Simulation summary

LDA predicts that Au5MnSb [P4/mmm] has a volume per atom of 18 Å³ per atom.